DFT results

Q: What does PET-OMAD-S (machine-learned potential) give for BiCdZnNaKSb (No. 156)?
A: The elastic stiffness constant C44 is 12.29 GPa, the Hill-averaged Poisson ratio is 0.268, the polycrystalline longitudinal sound velocity is 2.707 km/s, the v_t (polycrystal) is 1.524 km/s and the Debye temperature from elastic constants is 164.2 K.

Task: estimate the PET-MAD-S 1.6 (machine-learned potential) result for SrAgIn (P-62m) (remark: without LO-TO splitting).
Answer: highest phonon wavenumber at q = 0 (without LO–TO splitting) 131 cm-1

Task: estimate the DFT (PBEsol) result for intermetallic Al4Co5 (No. 139) (remark: without LO-TO splitting).
Answer: highest phonon wavenumber at q = 0 (without LO–TO splitting) 458 cm-1

Q: What does SevenNet-l3i5+D3(BJ) (machine-learned potential) give for Cd4Ga6O12S (I-43m)?
A: The bulk elastic modulus is 93 GPa.

Q: What does DFT (PBEsol) give for Be2ZnS2Se (No. 21)?
A: The arithmetic mean of the Voigt and Reuss shear moduli is 55.29 GPa, the E_VRH is 138.4 GPa, the Hill-averaged Poisson ratio is 0.251, the polycrystalline longitudinal sound velocity is 6.376 km/s and the v_t (polycrystal) is 3.675 km/s.

Task: estimate the HSE06+D3 result for zirconium platinum sulfide (ZrPt2S6) (No. 12) ([010] axis strained uniaxially by -1.5%).
Answer: calculated band gap 1.87 eV

Q: What does DFT (PBEsol) give for intermetallic Nb5Ta4Co (No. 123) (constrained to the Nb5Mo4Co lattice)?
A: The N(E) within ~0.2 eV of E_F is 1.122 states/eV per atom.

Q: What does r²SCAN+D3(BJ) give for BiSbOS2 (P4/nmm)?
A: The directionally averaged hole effective mass (harmonic mean) is 0.051 mₑ.